DFT results

a-Al2O3 with an OH site density of 7.2 sites/nm², reaction [C2H5O]* + Ru(tmm)(CO)3 → [C2H5O]Ru(tmm)(CO)2* + CO (Ru(tmm)(CO)3 = tricarbonyl(trimethylenemethane)ruthenium) at a full inhibitor layer of ethanol (bound by EtOH + OH* → C2H5O* + H2O; 5.4 per nm²), 1.11 nm² cell by r2SCAN+rVV10 (remark: one patch of a glass that a learned potential made; the slab has a lower form) → reacting Ru–O bond distance at the saddle point 3.62 Å, reacting Ru–C bond distance at the saddle point 3.13 Å
SiO2 (amorphous, 4.1 surface OH per nm²), C atom (in a molecule with no bond to the surface; bonded to O and Ru; one of 2 alike) of intact adsorbed RuCpEt(CO)2, coverage 0.69 per nm² by PBEsol ΔSCF on r2SCAN+rVV10 geometries (remark: not checked against measurements; one small patch, and a learned potential made the glass; the surface is metastable, as it has a lower form) → core-level C 1s binding-energy shift (relative to C bonded to O and Ru in gaseous RuCpEt(CO)2) -0.54 eV
unsupported (112) nanosheet comprising 5 cationic layers of t-HfO2 (P42/nmc), indexed on a 3.6 × 3.6 × 5.2 Å cell, bare, held to its symmetry by HSE06 on r2SCAN+rVV10 geometries (remark: not checked against measurements; keeps its phase only while its symmetry is held) → surface energy (mean of both faces) 1.8 J m-2, ΔE vs. bulk monoclinic (P21/c) 957.0 meV per cation, absolute value of the vacuum-level discontinuity across the film 0.00 eV
interstitial H near the a-HfO2/a-In3GaZn2O8 interface, 6.2 Å into the amorphous HfO2 from interface 2, bonded to 1 O at charge +1, bonded to 3 Hf at charge -1 by TASK (remark: one site in one model; shallow levels aren't counted) → stable defect charge from VBM to CBM of amorphous In3GaZn2O8 1 e